Calculated properties

| Crystal | Space group | Method | Result |
|---|---|---|---|
| MnNi14Ge | No. 123 | r²SCAN | per-atom electron population of the occupied Mn(3d) states 5.7; DOS-weighted average of E − EF over occupied Mn 3d states -2.76 eV; per-atom electron population of the occupied Ni(3d) states 8.8; DOS-weighted average of E − EF over occupied Ni 3d states -2.28 eV; per-atom electron population of the occupied Ge(4s) states 1.5; DOS-weighted average of E − EF over occupied Ge 4s states -10.13 eV |
| TaNi6Al | No. 194 | r²SCAN | volume-normalised absorption cross-section of a small spherical particle in water over 400–700 nm 9.8 μm²/μm³; volume-normalised absorption cross-section of a small spherical particle in water over 700–1350 nm 2.8 μm²/μm³ |
| HfRh6As4 | No. 187 | r²SCAN | average QTAIM charge of Hf 1.84 e; average QTAIM charge of Rh -0.27 e; average QTAIM charge of As -0.06 e |
| KV2IO8 | No. 12 | r²SCAN | per-atom electron population of the occupied O(2p) states 4.8; barycentre of the filled part of the O 2p band referenced to the valence band edge Ev -3.09 eV |
| TlIn2CrBr6 | No. 14 | r2SCAN+U+rVV10 | average QTAIM charge of Tl 0.68 e; average QTAIM charge of In 0.75 e; average QTAIM charge of Cr 1.48 e; average QTAIM charge of Br -0.61 e |
| K2Nb3Br9 | No. 12 | r2SCAN+rVV10 | ∂Eg/∂p -53.4 meV/GPa; calculated band gap volume deformation potential 0.93 eV; calculated volume deformation potential of the minimum direct band gap 0.70 eV; inverse volume compressibility 17.4 GPa |
| RbK2CrO4 | Fmm2 | r2SCAN+U | mean Cr spin magnetic moment including the spin polarization it induces 1 Bohr magnetons |
| IrPtSb4 | No. 14 | r²SCAN | average QTAIM charge of Ir -0.88 e; average QTAIM charge of Pt -0.88 e; average QTAIM charge of Sb 0.44 e |
| CaAuSi | No. 62 | r²SCAN | average QTAIM charge of Ca 1.40 e; average QTAIM charge of Au -1.28 e; average QTAIM charge of Si -0.12 e |
| ScMg2Sn3 | No. 65 | r²SCAN | interband contribution to ε2 at 3 eV 14; interband contribution to ε2 at 5 eV 5.8 |
| Fe6IrPt5 | Immm | r²SCAN | volume per atom 13.8 A^3/atom |
| La2PdCu | No. 11 | r²SCAN | 450 nm reflectance 38 %; 550 nm reflectance 50 %; 633 nm reflectance 55 %; 650 nm reflectance 55 % |
| NbVCSe2 | No. 156 | r2SCAN+rVV10 | wavelength of the dip in R(λ) 400 nm; reflectivity at the dip 42 % |
| Y2ScVO6 | No. 146 | r2SCAN+U | mean Y Bader volume 12.8 Å^3; mean Sc Bader volume 8.2 Å^3; mean V Bader volume 8.0 Å^3; mean O Bader volume 13.5 Å^3 |
| Ca2CoZrO6 | No. 14 | r2SCAN+U | separation of the two highest valence bands in the VBM spin channel 0.05 eV |
| SrCaAl2 | No. 63 | r²SCAN | average QTAIM charge of Sr 1.18 e; average QTAIM charge of Ca 0.76 e; average QTAIM charge of Al -0.97 e |
| N2TeSe2 | No. 12 | r2SCAN+rVV10 | shear elastic modulus 7.9 GPa; Young's modulus 20.0 GPa; Poisson's ratio σ 0.27; crystallographic density Dx 4.03 g/cm3; inverse volume compressibility 9.3 GPa; universal anisotropy factor AU 10 |
| Cu3InTiSe4 | No. 11 | r²SCAN | barycentre of the filled part of the Ti 3d band referenced to the valence band edge Ev -2.48 eV; per-atom electron population of the occupied Se(4p) states 4.7; barycentre of the filled part of the Se 4p band referenced to the valence band edge Ev -3.36 eV |
| Sr12Au6In | No. 204 | r²SCAN | volume per atom 36.3 A^3/atom |
| YbPd3B | No. 221 | r²SCAN | D(EF) with spin-orbit interaction 1.36 per eV per atom |
| BaSr2SnCl8 | No. 47 | HSE06 | calculated band gap 4.65 eV |
| La6ZnSb15 | Imm2 | r2SCAN+rVV10 | average QTAIM charge of La 1.53 e; average QTAIM charge of Zn 0.15 e; average QTAIM charge of Sb -0.62 e |
| Fe4RhPt | No. 216 | r²SCAN | iron 3d density of states at the Fermi energy per eV per iron atom 0.44; rhodium 4d density of states at the Fermi energy per eV per rhodium atom 0.45; platinum 5d density of states at the Fermi energy per eV per platinum atom 0.22 |
| NaZn2(SO3)2(OH)·H2O | No. 2 | r2SCAN+rVV10 | electron effective mass m* (in-plane) 4.0 m_e; electron effective mass mn* (density of states) 6.1 m_e; effective density of states at the conduction band edge at 300 K 3.7e+20 cm⁻³; CB1–CB2 separation 0.01 eV; hole effective mass 4.2 m_e; in-plane hole mass 5.8 m_e |